Ta<sub>2</sub>NbN<sub>3</sub> (space group R32, No. 155) by r²SCAN+SOC → theoretical gap between filled and empty levels 0.000 eV
LuInAsCl, V<sub>Cl</sub><sup>×</sup> center in a sheet, 36-atom host supercell by PBEsol (remark: doubtful) → electron affinity 3.4 eV
Hf<sub>3</sub>TaS<sub>3</sub>Se<sub>5</sub> (space group Pm, No. 6), 2D sheet, layer count 2 by MS2 → density of states within about 0.2 eV of the Fermi level 0.282 states/eV per atom
corundum V2O3 (space group R-3c), (0001) surface, 9.5 Å film by r²SCAN+D3(BJ)-ATM (remark: doubtful: the result may owe much to the strain of another method's geometry) → spin polarisation near the Fermi level 81.58 %, largest spin moment on one atom 1.416 μB
PdAg<sub>2</sub> (space group Immm, No. 71) by PBE → density of states at the Fermi level 0.302 states/eV per atom, mean Fermi velocity 9.956 10⁵ m/s
zincospiroffite (Zn<sub>2</sub>Te<sub>3</sub>O<sub>8</sub>), (001) facet, 11.5 Å thick layer by PBE → ionization energy 5.8 eV
Ge<sub>2</sub>SiC (space group P-4m2, No. 115), Al<sub>Si</sub> center, on 1 of 8 sublattice sites by PBEsol → substitution energy 0.7 eV
pyrite-type PtSb<sub>2</sub> by vdW-DF-cx → density of states within about 0.4 eV of the Fermi level 0.186 states/eV per atom